Computed values

Bi₇AsS₁₂ (Pm, #6) by PET-OMAD-S+D3(BJ) (machine-learned potential) (remark: doubtful: the cell and its end members may not have kept one structure) => energy of mixing from As2S3 and Bi2S3 in the Pnma structure 13.18 meV/atom